{"formula": "Zr4N2O5", "sg": "I4cm", "xc": "r2SCAN", "hole mass (harmonic mean over directions) [m_e]": 1.696}
{"formula": "MgI2", "case": "nanosheet", "xc": "LDA", "hole mass (harmonic mean over directions) [m_e]": 0.529}
{"formula": "TiSnPt2S8", "sg": "C2/m, No. 12", "case": "under uniaxial strain of +1.6% in the [001] direction, other dimensions fixed", "xc": "PBEsol", "remark": "doubtful", "hole mass (harmonic mean over directions) [m_e]": 0.611}
{"formula": "Cd2GeSiN4", "sg": "I-42m, No. 121", "xc": "LDA", "hole mass (harmonic mean over directions) [m_e]": 1.314}
{"formula": "C3IN", "sg": "P2_1/m, No. 11", "case": "pressure: 3 GPa", "xc": "GLLB-SC", "remark": "doubtful", "hole mass (harmonic mean over directions) [m_e]": 3.284}
{"formula": "Pb2AlNbO6", "sg": "Fm-3m, No. 225", "xc": "LDA", "hole mass (harmonic mean over directions) [m_e]": 0.419}
{"formula": "SrPdBr6", "sg": "R-3, No. 148", "xc": "PBEsol", "remark": "doubtful: two programs disagree under PBEsol", "hole mass (harmonic mean over directions) [m_e]": 3.473, "Poisson's ratio (Hill average)": 0.366, "longitudinal speed of sound in a polycrystal [km/s]": 2.789}
{"formula": "C18H10S4", "sg": "P-1", "case": "at 2 GPa", "xc": "r²SCAN+D3(BJ)", "remark": "doubtful", "hole mass (harmonic mean over directions) [m_e]": 1.058}
{"formula": "CTe2", "sg": "P4_2/mnm, No. 136", "xc": "rVV10", "hole mass (harmonic mean over directions) [m_e]": 0.400}
{"formula": "GaS", "sg": "R-3m, No. 166", "case": "pressure: 2 GPa", "xc": "rev-vdW-DF2", "hole mass (harmonic mean over directions) [m_e]": 0.332}
{"formula": "CB4Cl6O", "sg": "R3m, No. 160", "xc": "rVV10", "remark": "doubtful", "hole mass (harmonic mean over directions) [m_e]": 5.542}
{"formula": "K2Ge2F4ICl", "sg": "Pm, No. 6", "xc": "SCAN", "remark": "doubtful", "hole mass (harmonic mean over directions) [m_e]": 1.584}
{"formula": "AlBN2", "sg": "R3m, No. 160", "xc": "SCAN", "remark": "doubtful", "hole mass (harmonic mean over directions) [m_e]": 0.660}
{"formula": "N", "sg": "P6_3/mmc, No. 194", "xc": "LDA", "remark": "doubtful", "hole mass (harmonic mean over directions) [m_e]": 2.728}
{"formula": "Ba4GaTaO8", "sg": "Cmmm", "xc": "MS0", "remark": "doubtful", "hole mass (harmonic mean over directions) [m_e]": 1.475}
{"formula": "Cs2InH5", "sg": "P4/mmm", "xc": "r2SCAN", "hole mass (harmonic mean over directions) [m_e]": 0.815}